Task: estimate the r²SCAN result for ZrNbGe [I4/mmm].
Answer: main component Vzz of the EFG tensor at Zr -5.46 ×10²¹ V/m², EFG asymmetry (Zr) 0.00, size of the Zr NMR quadrupolar coupling CQ 23.2 MHz, highest-frequency Zr NQR line 6.97 MHz, main component Vzz of the EFG tensor at Nb -1.67 ×10²¹ V/m² and EFG asymmetry (Nb) 0.93

Q: What does r²SCAN give for Zr₆Pd₅Zn [P1̄]?
A: The main component Vzz of the EFG tensor at Zn is -2.87 ×10²¹ V/m², the EFG asymmetry (Zn) is 0.59, the size of the Zn NMR quadrupolar coupling CQ is 8.48 MHz and the highest-frequency Zn NQR line is 2.40 MHz.

Task: estimate the r²SCAN result for Ag₂AuGe [C2/c].
Answer: main component Vzz of the EFG tensor at Ag 2.09 ×10²¹ V/m², EFG asymmetry (Ag) 0.79, main component Vzz of the EFG tensor at Ge 12.2 ×10²¹ V/m², EFG asymmetry (Ge) 0.67, size of the Ge NMR quadrupolar coupling CQ 58.0 MHz and highest-frequency Ge NQR line 9.30 MHz

Q: What does r²SCAN give for Y₂AgBiO₆ [R3]?
A: The main component Vzz of the EFG tensor at Ag is 14.1 ×10²¹ V/m², the EFG asymmetry (Ag) is 0.00, the main component Vzz of the EFG tensor at Bi is 4.73 ×10²¹ V/m², the EFG asymmetry (Bi) is 0.00, the size of the Bi NMR quadrupolar coupling CQ is 48.3 MHz and the highest-frequency Bi NQR line is 8.05 MHz.

Q: What does r²SCAN+rVV10 give for TlSr2ScBr8 [P2/m]?
A: The main component Vzz of the EFG tensor at Sc is 2.18 ×10²¹ V/m², the EFG asymmetry (Sc) is 0.11, the size of the Sc NMR quadrupolar coupling CQ is 11.6 MHz and the highest-frequency Sc NQR line is 2.49 MHz.

Task: estimate the r²SCAN+rVV10 result for HgInS [C2/m].
Answer: main component Vzz of the EFG tensor at In -15.4 ×10²¹ V/m², EFG asymmetry (In) 0.56, size of the In NMR quadrupolar coupling CQ 288 MHz, highest-frequency In NQR line 46.8 MHz, main component Vzz of the EFG tensor at S -4.18 ×10²¹ V/m² and EFG asymmetry (S) 0.03

Q: What does r²SCAN give for Co2NiGe [P4/mmm]?
A: The main component Vzz of the EFG tensor at Co is 4.96 ×10²¹ V/m², the EFG asymmetry (Co) is 0.12, the size of the Co NMR quadrupolar coupling CQ is 50.3 MHz, the highest-frequency Co NQR line is 10.8 MHz, the main component Vzz of the EFG tensor at Ni is -5.00 ×10²¹ V/m² and the EFG asymmetry (Ni) is 0.00.

Task: estimate the r²SCAN result for TiPt₂Au [P4/mmm].
Answer: main component Vzz of the EFG tensor at Ti 1.43 ×10²¹ V/m², EFG asymmetry (Ti) 0.00, size of the Ti NMR quadrupolar coupling CQ 8.53 MHz and highest-frequency Ti NQR line 1.83 MHz

Q: What does r²SCAN give for Y₄Ru₃Au [P4/mmm]?
A: The main component Vzz of the EFG tensor at Y is 1.24 ×10²¹ V/m² and the EFG asymmetry (Y) is 0.75.

Q: What does r²SCAN give for Nb2FeNiSn2 [I-42d]?
A: The main component Vzz of the EFG tensor at Ni is -0.79 ×10²¹ V/m², the EFG asymmetry (Ni) is 0.00, the size of the Ni NMR quadrupolar coupling CQ is 3.11 MHz, the highest-frequency Ni NQR line is 1.55 MHz, the main component Vzz of the EFG tensor at Sn is -1.82 ×10²¹ V/m² and the EFG asymmetry (Sn) is 0.87.

Task: estimate the r²SCAN result for Y₂Ni₂Al [C2/c].
Answer: main component Vzz of the EFG tensor at Al -1.10 ×10²¹ V/m², EFG asymmetry (Al) 0.53, size of the Al NMR quadrupolar coupling CQ 3.89 MHz and highest-frequency Al NQR line 1.11 MHz

Q: What does r²SCAN give for Tl₂Ag₃(PO₄)₃ [C2/c]?
A: The main component Vzz of the EFG tensor at Tl is -14.5 ×10²¹ V/m² and the EFG asymmetry (Tl) is 0.22.

Task: estimate the r²SCAN+U result for Ba2CoMoO6 [Fm-3m].
Answer: main component Vzz of the EFG tensor at Ba 0.28 ×10²¹ V/m², EFG asymmetry (Ba) 0.00, size of the Ba NMR quadrupolar coupling CQ 1.58 MHz, highest-frequency Ba NQR line 0.791 MHz, main component Vzz of the EFG tensor at Co 9.69 ×10²¹ V/m² and EFG asymmetry (Co) 0.00

Q: What does r²SCAN give for Ti₈In₂Sb [C2/m]?
A: The main component Vzz of the EFG tensor at In is -8.73 ×10²¹ V/m², the EFG asymmetry (In) is 0.34, the size of the In NMR quadrupolar coupling CQ is 163 MHz, the highest-frequency In NQR line is 26.9 MHz, the main component Vzz of the EFG tensor at Sb is 4.40 ×10²¹ V/m² and the EFG asymmetry (Sb) is 0.73.

Q: What does r²SCAN give for Zr2Ni6Rh [C2/m]?
A: The main component Vzz of the EFG tensor at Zr is 4.19 ×10²¹ V/m², the EFG asymmetry (Zr) is 0.44, the size of the Zr NMR quadrupolar coupling CQ is 17.8 MHz, the highest-frequency Zr NQR line is 5.16 MHz, the main component Vzz of the EFG tensor at Rh is -8.07 ×10²¹ V/m² and the EFG asymmetry (Rh) is 0.80.

Task: estimate the r²SCAN result for Cs₂AgClF₈ [Immm].
Answer: main component Vzz of the EFG tensor at Cs -4.95 ×10²¹ V/m², EFG asymmetry (Cs) 0.03, size of the Cs NMR quadrupolar coupling CQ 0.411 MHz, highest-frequency Cs NQR line 0.088 MHz, main component Vzz of the EFG tensor at Ag -15.8 ×10²¹ V/m² and EFG asymmetry (Ag) 0.22

Q: What does r²SCAN give for CuInO₃ [R3m]?
A: The main component Vzz of the EFG tensor at Cu is 13.5 ×10²¹ V/m², the EFG asymmetry (Cu) is 0.00, the size of the Cu NMR quadrupolar coupling CQ is 72.0 MHz, the highest-frequency Cu NQR line is 36.0 MHz, the main component Vzz of the EFG tensor at In is 9.67 ×10²¹ V/m² and the EFG asymmetry (In) is 0.00.

Task: estimate the r²SCAN result for Ta₆NbRu₃ [P2₁/m].
Answer: main component Vzz of the EFG tensor at Nb 9.85 ×10²¹ V/m², EFG asymmetry (Nb) 0.02, size of the Nb NMR quadrupolar coupling CQ 76.2 MHz and highest-frequency Nb NQR line 12.7 MHz

Task: estimate the r²SCAN+U result for MgNiO₃ [R3̄].
Answer: main component Vzz of the EFG tensor at Mg 0.46 ×10²¹ V/m², EFG asymmetry (Mg) 0.00, size of the Mg NMR quadrupolar coupling CQ 2.21 MHz, highest-frequency Mg NQR line 0.664 MHz, main component Vzz of the EFG tensor at Ni 0.37 ×10²¹ V/m² and EFG asymmetry (Ni) 0.00

Task: estimate the r²SCAN result for LaTcRhSi₂ [I4̄m2].
Answer: main component Vzz of the EFG tensor at La -17.6 ×10²¹ V/m², EFG asymmetry (La) 0.00, size of the La NMR quadrupolar coupling CQ 87.5 MHz, highest-frequency La NQR line 18.7 MHz, main component Vzz of the EFG tensor at Tc 7.02 ×10²¹ V/m² and EFG asymmetry (Tc) 0.00

Task: estimate the r²SCAN+rVV10 result for KHf₂S₄ [P2/m].
Answer: main component Vzz of the EFG tensor at K -2.11 ×10²¹ V/m², EFG asymmetry (K) 0.81, size of the K NMR quadrupolar coupling CQ 3.08 MHz and highest-frequency K NQR line 1.70 MHz

Task: estimate the r²SCAN result for LiTaO₃ [Pnma].
Answer: main component Vzz of the EFG tensor at Li 0.23 ×10²¹ V/m², EFG asymmetry (Li) 0.23, size of the Li NMR quadrupolar coupling CQ 0.219 MHz, highest-frequency Li NQR line 0.110 MHz, main component Vzz of the EFG tensor at Ta -39.2 ×10²¹ V/m² and EFG asymmetry (Ta) 0.86

Q: What does r²SCAN give for MoNi2Si3 [Pmc21]?
A: The main component Vzz of the EFG tensor at Mo is -2.06 ×10²¹ V/m², the EFG asymmetry (Mo) is 0.53, the size of the Mo NMR quadrupolar coupling CQ is 1.09 MHz and the highest-frequency Mo NQR line is 0.313 MHz.

Task: estimate the r²SCAN result for Ca₂In₅Sn [Pbam].
Answer: main component Vzz of the EFG tensor at Ca 0.27 ×10²¹ V/m², EFG asymmetry (Ca) 0.10, size of the Ca NMR quadrupolar coupling CQ 0.271 MHz, highest-frequency Ca NQR line 0.058 MHz, main component Vzz of the EFG tensor at Sn 16.9 ×10²¹ V/m² and EFG asymmetry (Sn) 0.12